{"formula": "SrMgCu", "sg": "Immm, no. 71", "xc": "DFT (r2SCAN)", "magnitude of CQ(Mg) [MHz]": 3.19, "highest nuclear quadrupole resonance frequency of magnesium [MHz]": 0.952, "electric field gradient Vzz at Cu [×10²¹ V/m²]": 0.47, "copper electric field gradient (EFG) asymmetry parameter": 0.40, "magnitude of CQ(Cu) [MHz]": 2.51, "highest nuclear quadrupole resonance frequency of copper [MHz]": 1.29}
{"formula": "Cs₂HgZn₂H₆", "sg": "P-1, no. 2", "xc": "DFT (r2SCAN)", "magnitude of CQ(Zn) [MHz]": 33.6, "highest nuclear quadrupole resonance frequency of zinc [MHz]": 9.46}
{"formula": "ThIrGa", "sg": "P-62m, no. 189", "xc": "DFT (r2SCAN)", "magnitude of CQ(Ga) [MHz]": 28.7, "highest nuclear quadrupole resonance frequency of gallium [MHz]": 14.9}
{"formula": "RbLi₆SbO₆", "sg": "R-3m, no. 166", "xc": "DFT (r2SCAN)", "magnitude of CQ(Li) [MHz]": 0.214, "highest nuclear quadrupole resonance frequency of lithium [MHz]": 0.108, "electric field gradient Vzz at Sb [×10²¹ V/m²]": 3.04, "antimony electric field gradient (EFG) asymmetry parameter": 0.00, "magnitude of CQ(Sb) [MHz]": 39.9, "highest nuclear quadrupole resonance frequency of antimony [MHz]": 12.0}
{"formula": "SrCu2BS4", "sg": "I-42m", "xc": "DFT (r2SCAN)", "magnitude of CQ(Cu) [MHz]": 5.39, "highest nuclear quadrupole resonance frequency of copper [MHz]": 2.69, "electric field gradient Vzz at B [×10²¹ V/m²]": 0.13, "boron electric field gradient (EFG) asymmetry parameter": 0.00, "magnitude of CQ(B) [MHz]": 0.123, "highest nuclear quadrupole resonance frequency of boron [MHz]": 0.061}
{"formula": "CaMnFeP₂", "sg": "I-4m2, no. 119", "xc": "DFT (r2SCAN)", "magnitude of CQ(Mn) [MHz]": 25.6, "highest nuclear quadrupole resonance frequency of manganese [MHz]": 7.69, "electric field gradient Vzz at Fe [×10²¹ V/m²]": 3.52, "iron electric field gradient (EFG) asymmetry parameter": 0.00, "electric field gradient Vzz at P [×10²¹ V/m²]": 1.83, "phosphorus electric field gradient (EFG) asymmetry parameter": 0.71}
{"formula": "Rb₃AsO₃S", "sg": "P2₁/m, no. 11", "xc": "DFT (r2SCAN)", "magnitude of CQ(S) [MHz]": 29.8, "highest nuclear quadrupole resonance frequency of sulfur [MHz]": 14.9}
{"formula": "LaNiRhSbP", "sg": "P4/nmm, no. 129", "xc": "DFT (r2SCAN)", "magnitude of CQ(Ni) [MHz]": 5.27, "highest nuclear quadrupole resonance frequency of nickel [MHz]": 2.63, "electric field gradient Vzz at Rh [×10²¹ V/m²]": -5.40, "rhodium electric field gradient (EFG) asymmetry parameter": 0.00, "electric field gradient Vzz at Sb [×10²¹ V/m²]": -22.5, "antimony electric field gradient (EFG) asymmetry parameter": 0.00}
{"formula": "Sr₂Ir₄AlGe₃", "sg": "P-4m2, no. 115", "xc": "DFT (r2SCAN)", "magnitude of CQ(Al) [MHz]": 2.40, "highest nuclear quadrupole resonance frequency of aluminum [MHz]": 0.719}
{"formula": "Ca₃Ni₆Si₂", "sg": "Im-3m, no. 229", "xc": "DFT (r2SCAN)", "magnitude of CQ(Ni) [MHz]": 12.0, "highest nuclear quadrupole resonance frequency of nickel [MHz]": 6.14, "electric field gradient Vzz at Si [×10²¹ V/m²]": 3.21, "silicon electric field gradient (EFG) asymmetry parameter": 0.00}
{"formula": "HfZrB4", "sg": "Immm", "xc": "DFT (r2SCAN)", "magnitude of CQ(Zr) [MHz]": 17.7, "highest nuclear quadrupole resonance frequency of zirconium [MHz]": 5.29, "electric field gradient Vzz at B [×10²¹ V/m²]": 0.09, "boron electric field gradient (EFG) asymmetry parameter": 0.13, "magnitude of CQ(B) [MHz]": 0.089, "highest nuclear quadrupole resonance frequency of boron [MHz]": 0.045}
{"formula": "SrCaSnN", "sg": "Cmcm, no. 63", "xc": "DFT (r2SCAN)", "magnitude of CQ(N) [MHz]": 0.466, "highest nuclear quadrupole resonance frequency of nitrogen [MHz]": 0.380}
{"formula": "Sc₄CoAs", "sg": "Pnma, no. 62", "xc": "DFT (r2SCAN)", "magnitude of CQ(As) [MHz]": 16.2, "highest nuclear quadrupole resonance frequency of arsenic [MHz]": 8.93}
{"formula": "ZrGa₆Al", "sg": "Cmmm, no. 65", "xc": "DFT (r2SCAN)", "magnitude of CQ(Al) [MHz]": 8.52, "highest nuclear quadrupole resonance frequency of aluminum [MHz]": 2.54}
{"formula": "Ca₄NiGa", "sg": "C2/c, no. 15", "xc": "DFT (r2SCAN)", "magnitude of CQ(Ga) [MHz]": 27.2, "highest nuclear quadrupole resonance frequency of gallium [MHz]": 13.7}
{"formula": "V₂CrGe₆", "sg": "C222, no. 21", "xc": "DFT (r2SCAN)", "magnitude of CQ(Cr) [MHz]": 1.89, "highest nuclear quadrupole resonance frequency of chromium [MHz]": 1.05}